Simulation summary

Calculations on Ta5Pt (Cmmm) with HSE06 hybrid DFT yield a K0 of 226 GPa.
Calculations on Ag2CdTiTe4 (I-42m) with HSE03 yield a computed VBM–CBM gap of 0.82 eV.
Calculations on IrAu3 (Pm-3m) with MS2 yield an average volume per atom of 16.3 A^3/atom.
Calculations on CaThI6 (C2/m) with rVV10 yield an orientationally averaged effective hole mass (harmonic average) of 1.187 m_e, a Voigt–Reuss–Hill shear modulus of 8.50 GPa, a Young's modulus E in the Hill approximation of 21.79 GPa and a Hill-averaged Poisson ratio of 0.281.
Calculations on Bi2AsSeS (C2/m) with PBEsol0 yield a mixing enthalpy with respect to C2/m Bi2AsS2 and C2/m Bi2AsSe2 of -0.065 meV/atom.
With BEEF-vdW, we obtain for La4AlPt3Ge4 (C2) an average volume per atom of 23.7 A^3/atom.
Calculations on YAgTe2 (P-421m) with evGW0@r2SCAN yield a computed VBM–CBM gap of 1.67 eV.
Calculations on As2Sb2S3Te3 (R-3m) with HSE06+D3(BJ) yield a computed VBM–CBM gap of 0.00 eV.